First-principles data

compound	space group	case	theory	remark	result
C	Fd-3m	Na on C's site, charge -2, spin 1/2, about C3v symmetry, nucleus: C with 4 C at 1.52 to 1.54 Å, 3.63 Å from the atom with the most spin, mean of 3 alike	DD-PBE0 on HSE06 geometries	-	carbon-13 contact hyperfine coupling 10.8 MHz; axial component b of the carbon-13 hyperfine tensor (A∥ = a + 2b) 1.71 MHz; spin density integrated over the atom's Voronoi cell 0.012 electrons
GaN with SiO2 films on its polar faces	-	Ga atom (bonded to 3 N at 1.98 to 2.02 Å; 3.0 Å from the defect's centre; 0.6 Å into the GaN from the interface at the Ga face (0001) of GaN) at an O vacancy with added F (charge 0; spin moment 1 μB; 1.0 Å into the amorphous SiO2 from the interface at the Ga face (0001) of GaN) in a stack	HSE06	one small model of the interface	ground-state intrinsic atomic orbital (IAO) charge on the gallium atom 0.59 e
second intermediate species formed when an aqueous HF2⁻ ion breaks the silicon–oxygen bond of the SiO2 model compound Si(OSiH3)F2-OSiH3	-	4 further explicit waters, etchant at 1 mol/L, associative path; at this point: adduct	ωB97M-V/SMD//B3LYP-D4	-	Wiberg bond index (WBI) for the Si-O bond to the departing group 0.48; charge of the central Si in Knizia's intrinsic atomic orbital scheme 1.94 e; intrinsic atomic orbital (IAO) charge of the departing oxygen -0.97 e
α-cristobalite SiO2(101) with 4.9 single silanols per nm²	-	band of the torsion of OH bonded to Si (the 3rd highest in wavenumber of 3 such; one mode per cell) at the reacting site after the step Si-O-H* + HfCl4 → Si-O-HfCl3* + HCl (earlier: SiCl4 binds at O-H and loses Cl as HCl, then H2O replaces the grafted group's Cl with OH, releasing HCl (three times)), 1.6 nm² cell	rev-vdW-DF2	not checked against measurements; the product may have lower forms; less sure, as it couples to atoms that were held	out-of-plane IR intensity per cell 22 km/mol
β-Si3N4	P63/m	Mg on Si's site next to interstitial O, charge -1, spin 1/2, about Cs symmetry, nucleus: N with 2 Si at 1.64 to 1.65 Å and 1 Mg at 1.91 Å, 3.89 Å from the atom with the most spin	PBEsol on HSE06 geometries	-	isotropic ¹⁴N hfcc 2.39 MHz; nitrogen-14 anisotropic hyperfine parameter (A∥ − a)/2 1.13 MHz; ¹⁴N quadrupole coupling constant e²qQ/h 1.44 MHz; spin density integrated over the atom's Voronoi cell 0.021 electrons
sinoite (Si2N2O)	-	Si-site Sb, μ_tot(q = +1) = 0 μB, μ_tot(q = 0) = 1 μB	HSE06	-	trap level E_t − E_v (+1/0) 3.16 eV; trap depth E_c − E_t (+1/0) 3.43 eV
gaseous InMe(dmae)	-	name: (2-dimethylaminoethoxo)(methyl)indium	G0W0@ωB97X-D3(BJ)//ωB97X-D3(BJ)	not checked against measurements	electron binding energy of occupied level 13, numbered downward from the highest with degenerate levels taken together 13.8 eV; electron binding energy of occupied level 14, numbered downward from the highest with degenerate levels taken together 14.0 eV; electron binding energy of occupied level 15, numbered downward from the highest with degenerate levels taken together 14.7 eV; electron binding energy of occupied level 16, numbered downward from the highest with degenerate levels taken together 14.8 eV; electron binding energy of occupied level 17, numbered downward from the highest with degenerate levels taken together 15.1 eV; electron binding energy of occupied level 18, numbered downward from the highest with degenerate levels taken together 16.3 eV
hfac ligand transfer from BH2OC(CF3)(CHC(CF3)(O))* to the Ru(0001) surface to give BH2*	-	hfac: hexafluoroacetylacetonate	harmonic transition-state theory on optB88-vdW//rev-vdW-DF2	the same calculation in rev-vdW-DF2 missed its lab check on barriers; a lower, chelated state may have been missed	log₁₀ of the forward rate constant k_f (s⁻¹) at 200 °C 5.6; log₁₀ of the forward rate constant k_f (s⁻¹) at 300 °C 6.9; log₁₀ of the forward rate constant k_f (s⁻¹) at 400 °C 7.8
Si3H8* → SiH3SiH2* + SiH3* on tetragonal WSi2(112) (Si-terminated) with 4.8 CH3/nm² preadsorbed	-	surface cell area 1.24 nm²	harmonic transition-state theory on optB88-vdW//rev-vdW-DF2	the same calculation in rev-vdW-DF2 missed its lab check on clean surfaces' barriers; the layer rearranges into a higher form than its reference, and a lower one may exist; the barrier may be too high, as the path starts above the reactants' lowest state; DFT didn't follow the whole path	log10(k_rev/s⁻¹) at 300 °C, per site at unit coverages 4.5
InAl3P4	No. 215	Al-site Ir, ordered phase of the alloy	DD-RSH-CAM	-	nearest-neighbor Ir-P distance (charge state -1) 2.31 Å; off-center distance of the Ir dopant, charge state -1 0.15 Å; nearest-neighbor Ir-P distance (charge state -2) 2.32 Å; off-center distance of the Ir dopant, charge state -2 0.11 Å
a-InGaZnO4 at a low density of 4.75 g/cm³	-	H atom (neighbours Ga at 1.60 Å (which has 3 O), In at 2.33 Å (4 O); nearest O at 2.74 and 2.78 Å) at an O vacancy holding one H (charge 0; as H on metal; the missing O was bonded to 2 In and 1 Ga; nearest metals Ga at 1.8 Å, In at 2.3 Å, Zn at 2.9 Å, In at 3.0 Å and Ga at 3.1 Å)	HSE06 on r2SCAN geometries	a learned potential made the glass; this form is never the stable one in HSE06	site-projected s spin magnetisation (PAW sphere) 0.002 electrons
Al–N bond cleavage in Al(NH2)2(NH3)-NHAl(NH2)2(NH3) (a cluster model of AlN) by HF2⁻ in aqueous solution	-	plus 3 explicit H2O, etchant conc. 1 M, route beginning with attachment of the incoming group to the metal	B3LYP-D4/C-PCM	this method missed its lab check; the metal has fewer neighbors than in many solids, so may react far more easily than its film; the metal may hold too few waters; ωB97M-V's barriers on metals are below measured ones; forms with a further bridge, which can be much lower, were left out	ΔG at 25 °C from the lower to the upper of the two points defining the ωB97M-V barrier 47.4 kJ/mol
reaction Ir(C2H4)2(acac)* → Ir(CH3C(O)CC(CH3)O)(C2H4)2* + H* on Ir(111) precovered with 6.2 CH3 per nm²	-	1.61 nm² cell, acac: acetylacetonate	harmonic transition-state theory on optB88-vdW//rev-vdW-DF2	the same calculation in rev-vdW-DF2 missed its lab check on clean surfaces' barriers; may be too fast, as any rise to the separated fragments isn't counted	log₁₀ of the forward rate constant k_f (s⁻¹) at 200 °C -5.6; log₁₀ of the forward rate constant k_f (s⁻¹) at 300 °C -2.8; log₁₀ of the forward rate constant k_f (s⁻¹) at 400 °C -0.8; log10 of the reactive sticking coefficient at 300 °C, neglecting site blocking by the layer -12.9
gaseous GeMe2(CF3)	-	name: dimethyl(trifluoromethyl)germanium	G0W0@ωB97X-D3(BJ)//ωB97X-D3(BJ)	not checked against measurements	electron binding energy of occupied level 19, numbered downward from the highest with degenerate levels taken together 16.4 eV; electron binding energy of occupied level 20, numbered downward from the highest with degenerate levels taken together 19.3 eV; electron binding energy of occupied level 21, numbered downward from the highest with degenerate levels taken together 19.5 eV; electron binding energy of occupied level 22, numbered downward from the highest with degenerate levels taken together 22.6 eV; electron binding energy of occupied level 23, numbered downward from the highest with degenerate levels taken together 22.8 eV; electron binding energy of occupied level 24, numbered downward from the highest with degenerate levels taken together 23.4 eV
layered hexagonal (held flat) AlN with Li on 16.7% of the cation sites and Ta on 16.7% of the cation sites	-	stress-free, one quasi-random Al32Li8Ta8N48 cell	PBEsol	not checked against measurements	energy relative to the wurtzite phase 13.5 meV per formula unit
hydroxylated α-Al2O3 (0001) with a bridging OH density of 15.3 nm⁻²	-	reaction O-H* + NbF5 → O-NbF4* + HF (first ligand exchange), 1.37 nm² supercell	HSE06-D3(BJ)//r2SCAN+rVV10	-	slab ε_LUMO referenced to the vacuum level (after the step, any evolved gas removed) -2.31 eV